K2TlNiF6 (R-3) was studied in r²SCAN+U, where its electron effective mass m<sub>n</sub>* (density of states) equals 1.3 m0, its CB effective density of states at room temperature equals 3.5e+19 per cm³, its energy separation to the next conduction band of the same spin equals 0.00 eV, its hole effective mass equals 2.7 m0, its m*<sub>DOS</sub>,h equals 3.8 m0 and its effective density of states in the valence band at room temperature equals 1.9e+20 per cm³.